Measurements on TaN (phase not stated) find a work function of 4.3 eV (film, approximate, gate metal). The (10-10) surface of TaN in P-62m (6.0 Å film) was studied in GGA-PBE, where its E_vac − E_F equals 3.69 eV.